HfAu₂ (No. 139); PET-OMAD-S (machine-learned potential); Voigt–Reuss–Hill shear modulus 36.16 GPa; Young's modulus (Voigt–Reuss–Hill average) 101.0 GPa; C11 177.7 GPa; C12 172.3 GPa; C13 125.7 GPa; C33 284.3 GPa
Al5PBi2Sb2 (R3m); MACE-MPA-0 (machine-learned potential); Voigt–Reuss–Hill shear modulus 20.57 GPa; Young's modulus (Voigt–Reuss–Hill average) 54.77 GPa; C11 83.00 GPa; C12 39.13 GPa; C13 37.28 GPa; C33 94.46 GPa
BaNiZnAl₂ (No. 107); PET-OMat-S (machine-learned potential); Voigt–Reuss–Hill shear modulus 19.69 GPa; Young's modulus (Voigt–Reuss–Hill average) 51.74 GPa; C11 74.03 GPa; C12 31.32 GPa; C13 38.01 GPa; C33 55.85 GPa
MnMo₄ (No. 166); HSE06 (remark: not the ground state; doubtful); Voigt–Reuss–Hill shear modulus 82.45 GPa; Young's modulus (Voigt–Reuss–Hill average) 219.4 GPa; C11 318.6 GPa; C12 190.5 GPa; C13 142.2 GPa; C33 354.7 GPa
ScZrRu2 (P4/mmm); MACE-MPA-0 (machine-learned potential); Voigt–Reuss–Hill shear modulus 76.83 GPa; Young's modulus (Voigt–Reuss–Hill average) 198.4 GPa; C11 341.3 GPa; C12 68.70 GPa; C13 68.56 GPa; C33 330.3 GPa
Sr₂Mg₄BiSb₃ (No. 38); PBEsol+D3(BJ); Voigt–Reuss–Hill shear modulus 13.10 GPa; Young's modulus (Voigt–Reuss–Hill average) 35.61 GPa; maximum phonon frequency at Γ (simulation cell) 313.9 1/cm; VRH Poisson's ratio 0.359; longitudinal sound speed in the polycrystalline material 3.402 km/s; aggregate shear-wave velocity VS 1.596 km/s
Ta8Co3Si (P422); SevenNet-l3i5 (machine-learned potential); Voigt–Reuss–Hill shear modulus 46.25 GPa; Young's modulus (Voigt–Reuss–Hill average) 129.1 GPa; maximum phonon frequency at Γ (simulation cell) 365.1 1/cm; energy relative to the composition-weighted average of Ta₂Si and Ta₂Co in their I4/mcm forms -9.972 meV per atom; VRH Poisson's ratio 0.396; longitudinal sound speed in the polycrystalline material 4.310 km/s
ZrAuZn₂ (No. 216); PET-OMAD-S (machine-learned potential); Voigt–Reuss–Hill shear modulus 23.71 GPa; Young's modulus (Voigt–Reuss–Hill average) 66.94 GPa; C11 139.8 GPa; C12 119.2 GPa; C44 41.11 GPa; VRH Poisson's ratio 0.411
Sc2TaPt3 (Immm); SevenNet-l3i5 (machine-learned potential); Voigt–Reuss–Hill shear modulus 32.16 GPa; Young's modulus (Voigt–Reuss–Hill average) 90.58 GPa; VRH Poisson's ratio 0.408; longitudinal sound speed in the polycrystalline material 4.035 km/s; aggregate shear-wave velocity VS 1.587 km/s; elastic Debye temperature θD 202.2 K
Hf₂CS (No. 160); SevenNet-l3i5 (machine-learned potential); Voigt–Reuss–Hill shear modulus 85.24 GPa; Young's modulus (Voigt–Reuss–Hill average) 221.2 GPa; total energy with respect to the P63/mmc structure 51.45 meV per atom; VRH Poisson's ratio 0.297; longitudinal sound speed in the polycrystalline material 5.180 km/s; aggregate shear-wave velocity VS 2.781 km/s
Ti₃Mo (No. 129); MACE-MPA-0 (machine-learned potential) (remark: doubtful: the cell is unstable against strain in DFT); Voigt–Reuss–Hill shear modulus 24.54 GPa; Young's modulus (Voigt–Reuss–Hill average) 67.63 GPa; C11 143.2 GPa; C12 64.69 GPa; C13 73.92 GPa; C33 122.4 GPa
Sr2GeSiN4 (I-4); PET-OMAD-S+D3(BJ) (machine-learned potential); Voigt–Reuss–Hill shear modulus 62.65 GPa; Young's modulus (Voigt–Reuss–Hill average) 161.7 GPa; C11 293.7 GPa; C12 77.69 GPa; C13 93.74 GPa; C33 128.5 GPa
ZrIrPtNi (Pmmm); MACE-MPA-0 (machine-learned potential); Voigt–Reuss–Hill shear modulus 117.2 GPa; Young's modulus (Voigt–Reuss–Hill average) 299.5 GPa; VRH Poisson's ratio 0.278; longitudinal sound speed in the polycrystalline material 5.123 km/s; aggregate shear-wave velocity VS 2.841 km/s; elastic Debye temperature θD 379.0 K
Ba₂AlBiO₆ (No. 225); PBEsol; Voigt–Reuss–Hill shear modulus 91.61 GPa; Young's modulus (Voigt–Reuss–Hill average) 225.8 GPa; VRH Poisson's ratio 0.233; longitudinal sound speed in the polycrystalline material 5.897 km/s; aggregate shear-wave velocity VS 3.481 km/s; elastic Debye temperature θD 484.4 K
ZrPdIn (No. 194); SevenNet-l3i5 (machine-learned potential); Voigt–Reuss–Hill shear modulus 32.74 GPa; Young's modulus (Voigt–Reuss–Hill average) 89.54 GPa; VRH Poisson's ratio 0.367; longitudinal sound speed in the polycrystalline material 4.179 km/s; aggregate shear-wave velocity VS 1.914 km/s; elastic Debye temperature θD 239.2 K
TiIn₃ (No. 139); PET-MAD-S 1.6 (machine-learned potential); Voigt–Reuss–Hill shear modulus 40.30 GPa; Young's modulus (Voigt–Reuss–Hill average) 101.7 GPa; C11 121.6 GPa; C12 61.64 GPa; C13 37.31 GPa; C33 124.6 GPa